{"compound": "Hg3AsSe3SI", "space_group": "P63mc", "system": "sheet, 2 layers", "method": "r2SCAN+D3(BJ)", "cleavage energy E_cl [J m-2]": 0.41}
{"compound": "HfSeS", "space_group": "Cm", "system": "sheet, 2-layer stack", "method": "r2SCAN+D3(BJ)", "cleavage energy E_cl [J m-2]": 0.34}
{"compound": "ordered WSe1.5S0.5", "space_group": "Cm", "system": "sheet, 1-layer", "method": "PET-OMat-S+D3(BJ) (machine-learned potential)", "cleavage energy E_cl [J m-2]": 0.53}
{"compound": "Bi2SSeTe", "space_group": "R3m", "system": "sheet, 2-layer stack", "method": "PET-OMAD-S+D3(BJ) (machine-learned potential)", "cleavage energy E_cl [J m-2]": 0.65}
{"compound": "ordered In0.5Ga0.5S", "space_group": "P6_3mc", "system": "sheet, 1-layer", "method": "r2SCAN+D3(BJ)", "cleavage energy E_cl [J m-2]": 0.27}
{"compound": "Hf2ZrS6", "space_group": "R-3", "system": "sheet, 1 layer", "method": "optB88-vdW", "cleavage energy E_cl [J m-2]": 0.39}
{"compound": "graphite (C)", "space_group": "P6_3/mmc", "system": "sheet, 1-layer", "method": "r2SCAN+rVV10", "cleavage energy E_cl [J m-2]": 0.39}
{"compound": "tetragonal BaSnF4", "system": "sheet, 1-layer", "method": "rev-vdW-DF2", "cleavage energy E_cl [J m-2]": 0.23}
{"compound": "Sc2Te3 (scandium telluride)", "space_group": "R-3m", "system": "sheet, 2-layer stack", "method": "PBE+D3(BJ)", "cleavage energy E_cl [J m-2]": 0.45}
{"compound": "ordered Hf0.75Ti0.25Se2", "space_group": "C2/m", "system": "sheet, 1-layer", "method": "PET-MAD-S 1.6+D3(BJ) (machine-learned potential)", "cleavage energy E_cl [J m-2]": 0.37}
{"compound": "ReSSe", "space_group": "P-1", "system": "sheet, 2-layer stack", "method": "PET-MAD-S 1.6+D3(BJ) (machine-learned potential)", "cleavage energy E_cl [J m-2]": 0.42}
{"compound": "Bi2Sb4Se6Te3", "space_group": "C2/m", "system": "sheet, 2-layer stack", "method": "PET-MAD-S 1.6+D3(BJ) (machine-learned potential)", "cleavage energy E_cl [J m-2]": 0.35}
{"compound": "alpha-PtO2", "space_group": "P-3m1", "system": "sheet, 2-layer stack", "method": "PBE+D3(BJ)", "cleavage energy E_cl [J m-2]": 0.51}
{"compound": "ordered AlSe0.5S0.5", "space_group": "R3m", "system": "sheet, 2-layer stack", "method": "PBE+D3(BJ)", "cleavage energy E_cl [J m-2]": 0.28}
{"compound": "ordered GaSe0.5S0.5", "space_group": "P-3m1", "system": "sheet, 1-layer", "method": "PBE+D3", "cleavage energy E_cl [J m-2]": 0.27}
{"compound": "CdI2-type PtSe2", "system": "sheet, 4-layer stack", "method": "PBE+D3(BJ)", "cleavage energy E_cl [J m-2]": 0.74}